Within r2SCAN, a neutral Si vacancy (VSi) in monoclinic sodium trisilicate (C2/c, monoclinic) is found to have a total magnetic moment change ΔM upon vacancy formation of 0.00 μ_B.

Within r²SCAN+U, a neutral O vacancy in PbVO3 (P4mm) is found to have a total magnetic moment change ΔM upon vacancy formation of 2 μ_B.

A neutral O vacancy in BaTa2O6 (P-31m) was studied in r2SCAN, where its total magnetic moment change ΔM upon vacancy formation equals 0.00 μ_B.

A neutral O vacancy (VO) in monoclinic NbLa2LiO6 (P2_1/c, monoclinic) was studied in r2SCAN, where its total magnetic moment change ΔM upon vacancy formation equals 0.00 μ_B.

Within r²SCAN+rVV10, a neutral Se vacancy (VSe) in tetragonal LaSbSe (P4/nmm, tetragonal) is found to have a total magnetic moment change ΔM upon vacancy formation of 0.00 μ_B.

A neutral O vacancy (Vac_O) in rhombohedral V2Ta2BaO11 (R-3m, rhombohedral) was studied in r2SCAN, where its total magnetic moment change ΔM upon vacancy formation equals 0.00 μ_B.

A neutral O vacancy (VO) in rhombohedral NiCuO3 (R-3, rhombohedral) was studied in r2SCAN, where its total magnetic moment change ΔM upon vacancy formation equals -6 μ_B.

Within PBEsol, a neutral O vacancy (VO) in orthorhombic Bi2SrNaO6 (Pmc2_1, orthorhombic) is found to have a total magnetic moment change ΔM upon vacancy formation of 0.00 μ_B.

Within r2SCAN, a neutral Ti vacancy (VTi) in orthorhombic Pt3Ti (Pmmn, orthorhombic) is found to have a total magnetic moment change ΔM upon vacancy formation of 0.00 μ_B.

A neutral Cd vacancy (VCd) in chalcopyrite cadmium silicon arsenide was studied in r2SCAN, where its total magnetic moment change ΔM upon vacancy formation equals 0.00 μ_B.

Within r2SCAN, a neutral Ag vacancy in Ag2HfS3 (Cmce) is found to have a total magnetic moment change ΔM upon vacancy formation of 0.00 μ_B.

A neutral O vacancy in KVTeO6 (P3) was studied in r2SCAN, where its total magnetic moment change ΔM upon vacancy formation equals 0.00 μ_B.